First-principles data

## rhombohedral Cs2Zr(BO3)2 [R-3m]
r2SCAN results
net magnetic moment μ: 0.00 μ_B/atom

## Pr8Ru3Ir2 [C2/m]
r2SCAN results
ΔEf: -0.28 eV per atom